PET-OMat-S (machine-learned potential) run on Sc2AlSb3 (#187) finished: lowest ω_opt(Γ) (< 0 if imaginary) = 51.43 cm-1
DFT-r2SCAN run on Ga6P4SbAs (#8) finished: lowest ω_opt(Γ) (< 0 if imaginary) = 69.94 cm-1
DFT-PBE run on LiCaMg2 (P4/mmm), +3.6% biaxial strain in the (001) plane finished: lowest ω_opt(Γ) (< 0 if imaginary) = 138.5 cm-1
CHGNet 0.3.0 (machine-learned potential) run on TaRuO4 (#65) finished: lowest ω_opt(Γ) (< 0 if imaginary) = -89.09 cm-1
rev-vdW-DF2 run on AlBN2 (#51) finished: lowest ω_opt(Γ) (< 0 if imaginary) = -69.37 cm-1
PET-OMat-S (machine-learned potential) run on PdNi3Ti2Si2 (#25) finished: lowest ω_opt(Γ) (< 0 if imaginary) = 80.48 cm-1
DFT-PBEsol run on ZnGeN2 (#160), +2% [0001] uniaxial strain, lateral dimensions fixed finished: lowest ω_opt(Γ) (< 0 if imaginary) = 121.3 cm-1
DFT-PBE run on ilmenite-type MgGeO3 (#148) finished: lowest ω_opt(Γ) (< 0 if imaginary) = 188.8 cm-1, average high-frequency dielectric constant = 3.644, directionally averaged long-wavelength refractive index = 1.909, birefringence (n_e − n_o) = -0.097; vs observed: MgGeO3 (phase not stated): refractive index 1.755 (at 589 nm, middle principal value)
DFT-r2SCAN run on anatase TiO2 (I41/amd), +2% biaxial strain in the (001) plane finished: lowest ω_opt(Γ) (< 0 if imaginary) = 88.71 cm-1
MACE-MPA-0 (machine-learned potential) run on Li2TaAsO6 (#146) finished: lowest ω_opt(Γ) (< 0 if imaginary) = 173.1 cm-1
DFT-PBEsol run on GeCuPF (P4/mmm) finished: lowest ω_opt(Γ) (< 0 if imaginary) = -105.6 cm-1
PET-OMAD-S (machine-learned potential) run on ordered Cd0.5Hg0.5S (#156) finished: lowest ω_opt(Γ) (< 0 if imaginary) = 28.89 cm-1
MACE-MPA-0 (machine-learned potential) run on Li2ZnOSe (#123) finished: lowest ω_opt(Γ) (< 0 if imaginary) = -89.69 cm-1
MACE-MPA-0+D3(BJ) (machine-learned potential) run on CdI2-type HfSe2, -4.5% equibiaxial strain in (0001), other strain components zero finished: lowest ω_opt(Γ) (< 0 if imaginary) = 141.7 cm-1
PET-OMat-S (machine-learned potential) run on SrFePt (Imma) finished: lowest ω_opt(Γ) (< 0 if imaginary) = 68.26 cm-1
PET-MAD-S 1.6 (machine-learned potential) run on ThPt2Si2 (#139), biaxially strained by -2.4% in the (100) plane finished: lowest ω_opt(Γ) (< 0 if imaginary) = 39.61 cm-1
PET-OMAD-S (machine-learned potential) run on W2MoSi6 (#21), biaxially strained by +1% in the (100) plane finished: lowest ω_opt(Γ) (< 0 if imaginary) = 140.4 cm-1
DFT-PBEsol run on MgZnO2 (R-3m), +2.4% biaxial strain in the (0001) plane, other dimensions held finished: lowest ω_opt(Γ) (< 0 if imaginary) = 142.9 cm-1, average high-frequency dielectric constant = 4.163, directionally averaged long-wavelength refractive index = 2.041, birefringence (n_e − n_o) = -0.032
PET-MAD-S 1.6 (machine-learned potential) run on LuNaSSe (#109) finished: lowest ω_opt(Γ) (< 0 if imaginary) = 63.29 cm-1
PBE+D3(BJ) run on ordered TiS1.5Se0.5 (#156) finished: lowest ω_opt(Γ) (< 0 if imaginary) = 44.43 cm-1
DFT-PBE run on wurtzite InSb, [11-20] axis strained uniaxially by +3.6% finished: lowest ω_opt(Γ) (< 0 if imaginary) = 29.05 cm-1
EAM (force field) run on hcp Fe (P63/mmc), +3% uniaxial strain along [11-20], other dimensions held finished: lowest ω_opt(Γ) (< 0 if imaginary) = 102.1 cm-1
PET-MAD-S 1.6 (machine-learned potential) run on Y2Ga3N5 (Immm) finished: lowest ω_opt(Γ) (< 0 if imaginary) = -286.9 cm-1
r2SCAN+rVV10 run on ordered SnS0.5Se0.5 (#31) finished: lowest ω_opt(Γ) (< 0 if imaginary) = 37.87 cm-1
DFT-PBEsol run on GeSe2 (#122), [001] axis strained uniaxially by +3% finished: lowest ω_opt(Γ) (< 0 if imaginary) = 39.28 cm-1
PET-OMAD-S (machine-learned potential) run on fluorite MgF2, [110] axis strained uniaxially by -2% finished: lowest ω_opt(Γ) (< 0 if imaginary) = 223.0 cm-1
GFN1-xTB (tight binding) run on Ga2AlP3 (#119), -2.4% equibiaxial strain in (001), other strain components zero finished: lowest ω_opt(Γ) (< 0 if imaginary) = 84.53 cm-1
DFT-PBEsol run on MgIn2Te4 (I-4) finished: lowest ω_opt(Γ) (< 0 if imaginary) = 47.36 cm-1
DFT-PBEsol run on O3-type NaCrS2 (#166), biaxially strained by -1% in the (0001) plane finished: lowest ω_opt(Γ) (< 0 if imaginary) = 142.0 cm-1
DFT-PBE run on NbMoN2 (#166) finished: lowest ω_opt(Γ) (< 0 if imaginary) = 102.7 cm-1
DFT-r2SCAN run on Ag3ClBr2 (#164) finished: lowest ω_opt(Γ) (< 0 if imaginary) = 37.31 cm-1, average high-frequency dielectric constant = 5.013
SevenNet-l3i5 (machine-learned potential) run on Ga2AlAsSb2 (#156), biaxially strained by +0.5% in the (0001) plane finished: lowest ω_opt(Γ) (< 0 if imaginary) = 42.62 cm-1